Computed values

At the HSEsol level, YbRuIn2 (Cmcm) shows a density of states within about 0.2 eV of the Fermi energy of 0.296 states/eV per atom. According to PET-OMat-S (machine-learned potential), Pt2AuSn4 (#166) has an E_form of -0.43 eV per atom. At the PET-OMAD-S (machine-learned potential) level, Ca5PdAg4 (#123) shows a polycrystalline shear modulus in the Voigt-Reuss-Hill approximation of 20.81 GPa, an aggregate Young's modulus Y (VRH) of 53.96 GPa, an elastic stiffness c11 of 66.22 GPa, an elastic stiffness c12 of 33.78 GPa, an elastic stiffness c13 of 33.50 GPa and an elastic stiffness c33 of 64.20 GPa. According to HISS, Mg2RuCu (#123) (+3% (110) biaxial strain, out-of-plane dimension fixed) has a calculated band gap of 0.00 eV. According to DFT (PBEsol), Al4NP2Sb (#38) (Pm ordered phase, 62% dissimilar pairs) has a density of states within about 0.4 eV of the Fermi energy of 0.180 states/eV per atom and an E − E(Pm order, 46% unlike pairs) of 29.17 meV atom⁻¹. According to HSE06+D3, Al3InS4F4 (P3m1) has a mass density of 2.756 g cm⁻³, a mean distance to the closest neighbouring atom of 1.917 Å, an a-axis length of 7.423 Å and a mean first-shell distance at the In site of 1.981 Å. According to rev-vdW-DF2, TlH2N (#11) ((001) biaxial strain, ε = +0.5%) has a cell volume per atom of 13.9 Å³ per atom. At the r2SCAN+rVV10 level, Sb3S4 (#166) shows an E_form of -0.20 eV per atom. At the WC level, YTi2BiO6 (#107) shows a density of states within about 0.2 eV of the Fermi energy of 0.250 states/eV per atom, a spin polarization P close to the Fermi level of 74.97 % and a largest single-site spin moment (m_max) of 0.795 μB. At the v2-sregTM level, Na2ScBiSe2S2 (#10) (+1.5% (001) biaxial strain, out-of-plane dimension fixed) shows a threshold energy for strong absorption (10 per micrometer) of 2.465 eV, a R(589 nm) of 30.27 %, a n at 589 nm of 3.446, an Im(ñ) at 589 nm of 0.014, a n at 193 nm of 1.057 and an Im(ñ) at 193 nm of 1.355. At the HSE06 hybrid DFT level, GaSiGe2C3N (#6) shows a calculated band gap of 3.12 eV. According to PBEsol+D3(BJ), CdHgZn2Te4 (Amm2) (Cm order with 46% unlike pairs) (remark: doubtful: it includes the strain energy of another functional's geometry) has an E − E(Pm order, 46% unlike pairs) of 6.288 meV atom⁻¹. At the GW (G0W0@r2SCAN) level, Hf2ZrGeO8 (#65) shows a calculated minimum direct energy gap of 4.326 eV. When UIn3 (Pm-3m) is measured, the ordered moment is 1 μB (AuCu3 type, for U, neutron diffraction or Mössbauer). According to AM05+SOC, AuCu3-type UIn3 (remark: not the ground state) has a density of states within about 0.2 eV of the Fermi energy of 1.939 states/eV per atom, an average Fermi velocity of 1.115 10⁵ m/s and a largest single-site spin moment (m_max) of 1.878 μB. According to PET-OMAD-S (machine-learned potential), Mg3Zr2TaZn3Sn3 (#2) (P-1 ordered phase, 44% dissimilar pairs) has a cell volume per atom of 18.6 Å³ per atom. According to PET-OMat-S (machine-learned potential), CoAg2Cu2Al5 (Cm) has a cell volume per atom of 15.2 Å³ per atom. At the HSE06 hybrid DFT level, ScTaMoIr (#216) shows a density of states within about 0.2 eV of the Fermi energy of 0.881 states/eV per atom, an average Fermi velocity of 3.651 10⁵ m/s, a polycrystalline shear modulus in the Voigt-Reuss-Hill approximation of 93.35 GPa, an aggregate Young's modulus Y (VRH) of 244.7 GPa, an elastic stiffness c11 of 380.9 GPa and an elastic stiffness c12 of 133.0 GPa. At the MS1 level, MgZr3As (#221) shows an E_form of -0.10 eV per atom. According to PBEsol+D3(BJ), Bi3InS6 (#166) (R-3m ordered phase, 0% dissimilar pairs) (remark: doubtful: it includes the strain energy of another functional's geometry) has an E − E(R3m ordering) of 6.337 meV atom⁻¹. At the r2SCAN meta-GGA level, TiPt2S6 (#148) shows a calculated minimum direct energy gap of 1.274 eV. At the DFT-LDA level, Ag3CuSe2 (R32) shows a density of states within about 0.2 eV of the Fermi energy of 0.048 states/eV per atom. According to HSE06 hybrid DFT, LaFeSi (P4/nmm) (-1.5% biaxial strain in the (100) plane) has a calculated band gap of 0.00 eV. According to DFT (PBEsol), ordered MnSe0.5Te0.5 (#59) (remark: not the ground state) has a density of states within about 0.2 eV of the Fermi energy of 0.655 states/eV per atom, a spin polarization P close to the Fermi level of -28.48 % and a largest single-site spin moment (m_max) of 3.981 μB. At the r2SCAN+D3(BJ) level, PtTa2S4Se2 (#12) shows a shortest center-to-vertex distance in the S coordination polyhedron of 2.324 Å and a maximum first-shell bond length around sulfur of 2.598 Å. At the HSE06+D3 level, C6H8I4Hg2N2 (#2) (at 2 gigapascals) shows a cell volume per atom of 15.9 Å³ per atom. At the SOGGA level, C14H14N4Se6 (#2) shows a density of states within about 0.4 eV of the Fermi energy of 0.133 states/eV per atom. According to MACE-MPA-0 (machine-learned potential), NaCaIrH6 (#129) has an E_form of -0.61 eV per atom. At the DFT (PBEsol) level, LiSbO3 (R-3c) shows a calculated band gap of 2.10 eV. According to DFT-LDA, SbNS2F6 (#12) (at 4 gigapascals) has a cell volume per atom of 13.0 Å³ per atom. At the r2SCAN meta-GGA level, Ru6CoCu (Pm-3) (remark: doubtful) shows a magnetic moment of 0.33 Bohr magnetons per atom. At the PET-OMAD-S (machine-learned potential) level, La3TiSb5 (#193) (under uniaxial strain of -2% in the [11-20] direction) shows an E_strained − E_unstrained of 1.979 meV atom⁻¹ and a σ (uniaxial, tension positive) of -1.275 GPa. At the r2SCAN+rVV10 level, HgP2 (P63/mmc) (+3% biaxial strain in the (0001) plane) shows a calculated band gap of 0.46 eV.